DFT results

Task: estimate the LDA on r2SCAN+rVV10 geometries result for a free-standing (101) film of 8 cation layers cut from polar orthorhombic (Pca21) ZrO2 (polar axis c, 1×2 cell, with 3 × (F⁻ added on the positive face and O replaced by F on the negative face) per 74 Å² cell) (remark: not checked against measurements; includes the effect of the field from its faces' net charge).
Answer: surface excess energy per unit area, averaged over the top and bottom surfaces and referenced to the crystal and free HF and H2O at 0 K 0.926 J m⁻², E_form referenced to monoclinic P21/c bulk and free molecular HF and H2O at 0 K 308.1 meV per cation and energy change ΔE on adding charges to the faces of the bare film by uptake of HF and loss of H2O (per pair, negative when favoured) -3.383 eV

Task: estimate the PBEsol on r2SCAN geometries result for silver diffusion via vacancies in Ta2N (No. 162) (substitutional on the Ta site, paired with V_Ta) (remark: not checked against measurements; activation energies built on it missed their lab check).
Answer: in-plane migration barrier, (001) plane 4.08 eV, upper-bound activation energy for migration in three dimensions 4.08 eV and maximum saddle-point energy of the dopant-moving jumps, with the lowest dopant–vacancy pair as zero 0.87 eV

Task: estimate the LAK on r2SCAN geometries result for an O atom (bonded to 3 In and 1 Zn at 1.97 to 2.33 Å) in a-In–Ga–Zn–O with cation ratio In:Ga:Zn = 1:1:2 (pristine, quenched model 4) (remark: such values missed their lab check; a learned potential made the glass).
Answer: C_Q (e²qQ/h) of ¹⁷O 1.78 MHz

Q: What does harmonic transition-state theory on rev-vdW-DF2 give for the reaction CH3C(O)CHCCH2* → CH3CCHCCH2* + O* on Si-terminated PtSi(011) (axes b < a < c) (remark: this method missed its lab check on barriers)?
A: The log10 of the rate constant of the forward reaction in s⁻¹ at 200 °C is -0.8, the log10 of the rate constant of the forward reaction in s⁻¹ at 300 °C is 1.6, the log10 of the rate constant of the forward reaction in s⁻¹ at 400 °C is 3.2 and the log10 of the reaction probability per gas-surface collision at 300 °C is 0.0.

Task: estimate the PBE0-D3(BJ)/SMD//B3LYP-D4 result for H3PO4-mediated In–N bond scission in the InN model cluster In(OH)2(H2O)-NHIn(OH)2(H2O) in water (with 3 extra explicit water molecules and 1 M etchant, route where the new group first attaches to the metal) (remark: this method missed its lab check; the metal has fewer neighbors than in many solids, so may react far more easily than its film; the metal may hold too few waters; ωB97M-V's barriers on metals are below measured ones; forms with a further bridge, which can be much lower, were left out).
Answer: overall free-energy barrier ΔG‡ (25 °C, largest climb from the reactants or any earlier minimum) 72.7 kJ mol⁻¹ and lg(k/s⁻¹) per bond from Eyring theory at 25 °C and c(etchant) = 1 mol/L 0.1

Q: What does r2SCAN-D4//ωB97X-D3(BJ) give for gaseous SbCl2(SMe) (name: dichloro(methanethiolato)antimony) (remark: not checked against measurements)?
A: The ionisation energy (vertical) is 9.27 eV, the first adiabatic ionization energy is 8.83 eV, the EA (vertical) is 0.47 eV, the adiabatic electron affinity is 1.77 eV and the VDE of the anion is 2.88 eV.

Q: What does HSE06 ΔSCF on r2SCAN geometries give for an In atom (neighbours O at 2.10, 2.13, 2.14, 2.28 and 2.37 Å; H at 1.91 Å; nearest metal Ga at 3.04 Å; 1.91 Å from the defect) at an O vacancy holding one H (charge -1; as H on metal; the missing O was bonded to 3 In and 1 Zn; nearest metals In at 2.2 Å, In at 2.2 Å, Zn at 2.3 Å, In at 2.3 Å and Ga at 3.2 Å) in a-In–Ga–Zn–O with cation ratio In:Ga:Zn = 4:2:3 (remark: not checked against measurements; a learned potential made the glass; it may ionize in a larger cell; metals trap two of the electrons, and in HSE06 such forms are almost never as stable as charge +1; without the cell's charged background, about 0.2 eV higher per unit of positive charge)?
A: The In 3d XPS binding energy shift vs. the mean over In atoms in the defect-free film is 0.19 eV.

Q: What does optB86b-vdW on r2SCAN geometries give for a tantalum-for-titanium substitution in Ti5Si3 (No. 193) (lowest-energy inequivalent site) (remark: not checked against measurements)?
A: The solution energy of Ta relative to bulk Ta and bulk Ti is 0.33 eV.

Task: estimate the HSE06 on r2SCAN+rVV10 geometries result for gadolinium–gallium co-doped tetragonal Hf0.5Zr0.5O2 (P42/nmc), on 6.25% and 6.25% of cation sites respectively, with 3.12% of O sites vacant as compensation (relaxed lattice parameters and positions (zero stress), one Hf14Zr14Gd2Ga2O62 SQS, no configurational averaging) (remark: not checked against measurements; 4f levels left out).
Answer: computed bandgap energy (counting any defect levels) 5.6 eV

Task: estimate the HSE06 result for K2Au3 (No. 71) (crystal structure from r²SCAN, cell edges a, b, c in order of increasing length).
Answer: product of bulk resistivity and electron mean free path for current along a, with constant mean free path 21.6 ×10⁻¹⁶ Ω m², b-axis ρ₀λ figure of merit in the constant-mean-free-path approximation 20.8 ×10⁻¹⁶ Ω m², resistivity–mean free path product for transport along c, constant-λ approximation 58.8 ×10⁻¹⁶ Ω m² and ρ×λ figure of merit (constant mean free path, from the isotropic average of the conductivity tensor) 26.9 ×10⁻¹⁶ Ω m²

Task: estimate the r2SCAN ΔSCF on r2SCAN+rVV10 geometries result for a Cl atom (bonded to 3 Ru of the surface; one of 2 alike) of the adsorbed product of the step TiCl3* → TiCl2* + Cl* (earlier: TiCl4 dissociates at its bond to Cl) on adsorbate-free Ru (0001) facet (adsorbed at a surface density of 0.99 × 10¹⁴ per cm²) (remark: not checked against measurements; the product may have lower forms).
Answer: Cl 2p3/2 CLS vs. Ti-bonded Cl in gas-phase TiCl4 (WF of the adsorbate-free surface added) -2.13 eV, ΔBE_initial(Cl 2p3/2) vs. Cl bonded to Ti in TiCl4(g), with Φ of the adsorbate-free surface added 0.68 eV and core-hole screening part of the Cl 2p3/2 CLS relative to Cl bonded to Ti in an isolated TiCl4 molecule, with the pre-adsorption surface work function added to the binding energy -2.81 eV

Q: What does LAK on r2SCAN geometries give for a Zn atom (neighbours O at 1.97, 2.02, 2.03 and 2.05 Å; H at 1.71 Å; nearest metal Zn at 2.79 Å; 1.71 Å from the defect) at interstitial H (charge 0; as H on metal; nearest metals Zn at 1.7 Å, Zn at 2.1 Å, Zn at 2.5 Å, Zn at 2.8 Å and Zn at 3.1 Å) in amorphous InZnO_x (In/Zn = 1/3) (remark: a learned potential made the glass; the structure isn't a minimum in HSE06; this form is never the stable one in HSE06)?
A: The atomic s spin population ρs in the PAW sphere is -0.010 electrons, the atomic p spin population (PAW sphere) is -0.002 electrons and the d component of the site-projected spin magnetisation (PAW sphere) is 0.106 electrons.